## hydroxylated (-111) face of monoclinic-phase HfO2 bearing 2.3 terminal and 2.3 bridging OH groups per square nanometer, F atom (in F3S; bonded to S; F-S 1.59 Å; one of 2 alike) of reacted SF4 (split into F3S (on O) and F (on Hf)), areal coverage of 0.76 per square nanometer
r2SCAN on r2SCAN+rVV10 geometries results
remark: other products may be lower
Bader charge of F (ground state): -0.69 e
Bader charge of F (with the core hole, counting its charge): 0.01 e
adsorbate's gain of Bader electrons with the core hole (which overstates the charge transfer): 0.25